Calculations on tetragonal RbCsBr$_{2}$F$_{2}$ (I4mm) with HSE06 hybrid DFT yield a lowest optical-branch frequency at the BZ center (negative for an imaginary mode) of 39.39 cm-1. Calculations on CdZn7Se2Te6 (Pmm2) (-1.6% biaxial strain in the (010) plane) with r2SCAN meta-GGA yield a lowest optical-branch frequency at the BZ center (negative for an imaginary mode) of 31.37 cm-1, a relative permittivity ε$_{r}$ (electronic contribution, averaged over directions) of 7.547 and a long-wavelength refractive index n$_{∞}$ averaged over polarisation directions of 2.747.